Simulation summary

Se1 Te3 Y4 (space group R-3m, rhombohedral)
functional: r2SCAN+rVV10
Y 4d partial density of states at the Fermi level per eV per Y atom: 0.71
Te 5s partial density of states at the Fermi level per eV per Te atom: 0.006
Te 5p partial density of states at the Fermi level per eV per Te atom: 0.067
Se 4p partial density of states at the Fermi level per eV per Se atom: 0.037

Ca1 In4 Mn1 Se8 (space group R3m, rhombohedral)
functional: r2SCAN+rVV10
Ca 3d partial density of states at the Fermi level per eV per Ca atom: 0.012
Mn 3d partial density of states at the Fermi level per eV per Mn atom: 0.12
In 5s partial density of states at the Fermi level per eV per In atom: 0.007
In 5p partial density of states at the Fermi level per eV per In atom: 0.003
Se 4p partial density of states at the Fermi level per eV per Se atom: 0.047

Cr1 Mn4 Nb1 (space group F-43m, cubic)
functional: r2SCAN meta-GGA
Nb 4d partial density of states at the Fermi level per eV per Nb atom: 0.57
Cr 3d partial density of states at the Fermi level per eV per Cr atom: 0.61
Mn 3d partial density of states at the Fermi level per eV per Mn atom: 0.46

Ag1 F4 Ni1 (space group Cmmm, orthorhombic)
functional: r2SCAN+U
Ag 4d partial density of states at the Fermi level per eV per Ag atom: 0.55
Ni 3d partial density of states at the Fermi level per eV per Ni atom: 0.092
F 2p partial density of states at the Fermi level per eV per F atom: 0.11

C14 Laves phase TiFe2 (space group P63/mmc, hexagonal)
functional: r2SCAN meta-GGA
Ti 3d partial density of states at the Fermi level per eV per Ti atom: 0.49
Fe 3d partial density of states at the Fermi level per eV per Fe atom: 0.38

Sb2 Sc1 Y3 (space group Immm, orthorhombic)
functional: r2SCAN+rVV10
Y 4d partial density of states at the Fermi level per eV per Y atom: 1.18
Sc 3d partial density of states at the Fermi level per eV per Sc atom: 1.09
Sb 5s partial density of states at the Fermi level per eV per Sb atom: 0.009
Sb 5p partial density of states at the Fermi level per eV per Sb atom: 0.071

Cr1 Mg1 Ru2 (space group P4/mmm, tetragonal)
functional: r2SCAN meta-GGA
Cr 3d partial density of states at the Fermi level per eV per Cr atom: 1.27
Ru 4d partial density of states at the Fermi level per eV per Ru atom: 0.68

Mo1 O15 Sr5 Ti4 (space group Cmmm, orthorhombic)
functional: r2SCAN+U
Sr 4d partial density of states at the Fermi level per eV per Sr atom: 0.004
Ti 3d partial density of states at the Fermi level per eV per Ti atom: 0.007
Mo 4d partial density of states at the Fermi level per eV per Mo atom: 0.38
O 2p partial density of states at the Fermi level per eV per O atom: 0.014

Cu1 Se4 Ti2 (space group Fd-3m, cubic)
functional: r2SCAN meta-GGA
Cu 3d partial density of states at the Fermi level per eV per Cu atom: 0.066
Ti 3d partial density of states at the Fermi level per eV per Ti atom: 1.33
Se 4p partial density of states at the Fermi level per eV per Se atom: 0.094

Fe2Rh7Pt2 (space group P-1)
functional: r2SCAN meta-GGA
Fe 3d partial density of states at the Fermi level per eV per Fe atom: 0.56
Rh 4d partial density of states at the Fermi level per eV per Rh atom: 1.23
Pt 5d partial density of states at the Fermi level per eV per Pt atom: 0.63

Ir1 Os1 Sc2 (space group Fm-3m, cubic)
functional: r2SCAN meta-GGA
Sc 3d partial density of states at the Fermi level per eV per Sc atom: 0.40
Os 5d partial density of states at the Fermi level per eV per Os atom: 0.32
Ir 5d partial density of states at the Fermi level per eV per Ir atom: 0.18

Y2Rh4SnGe3 (space group P-4m2)
functional: r2SCAN meta-GGA
Y 4d partial density of states at the Fermi level per eV per Y atom: 0.67
Rh 4d partial density of states at the Fermi level per eV per Rh atom: 0.42
Sn 5s partial density of states at the Fermi level per eV per Sn atom: 0.027
Sn 5p partial density of states at the Fermi level per eV per Sn atom: 0.37
Ge 4s partial density of states at the Fermi level per eV per Ge atom: 0.045
Ge 4p partial density of states at the Fermi level per eV per Ge atom: 0.34

Ba1 Pt10 Y1 (space group Pmmm, orthorhombic)
functional: r2SCAN meta-GGA
Ba 5d partial density of states at the Fermi level per eV per Ba atom: 0.14
Y 4d partial density of states at the Fermi level per eV per Y atom: 0.20
Pt 5d partial density of states at the Fermi level per eV per Pt atom: 0.64

Ag1 La2 Sb1 (space group P4/mmm, tetragonal)
functional: r2SCAN+rVV10
La 5d partial density of states at the Fermi level per eV per La atom: 0.98
La 4f partial density of states at the Fermi level per eV per La atom: 0.10
Ag 4d partial density of states at the Fermi level per eV per Ag atom: 0.047
Sb 5s partial density of states at the Fermi level per eV per Sb atom: 0.010
Sb 5p partial density of states at the Fermi level per eV per Sb atom: 0.14

Pd1 Sn2 Sr1 (space group Cmcm, orthorhombic)
functional: r2SCAN meta-GGA
Sr 4d partial density of states at the Fermi level per eV per Sr atom: 0.28
Pd 4d partial density of states at the Fermi level per eV per Pd atom: 0.15
Sn 5s partial density of states at the Fermi level per eV per Sn atom: 0.052
Sn 5p partial density of states at the Fermi level per eV per Sn atom: 0.32

Al1 Ga7 La2 (space group P-4m2, tetragonal)
functional: r2SCAN meta-GGA
La 5d partial density of states at the Fermi level per eV per La atom: 0.65
La 4f partial density of states at the Fermi level per eV per La atom: 0.15
Ga 4s partial density of states at the Fermi level per eV per Ga atom: 0.077
Ga 4p partial density of states at the Fermi level per eV per Ga atom: 0.16
Al 3p partial density of states at the Fermi level per eV per Al atom: 0.17